DFT results

Formula; Space group; Method; Result
SiGe; R-3m; PBEsol; formation enthalpy 0.0 eV atom⁻¹
beta-MgCl2; P-3m1; PBE+D3(BJ); "second-order elastic constant C44 4.89 GPa; Hill-averaged Poisson ratio 0.258"